Simulation summary

We ran r2SCAN on InNbO4 (P2/c) and found that its incompressibility is 182 GPa. In experiments on InNbO4 (P2/c), the bulk modulus is 179 GPa (wolframite). When an isolated sheet of AlB2N3 (P6_3/mcm) (2 layers) is calculated with r2SCAN+rVV10, the cleavage energy is 0.30 J m⁻².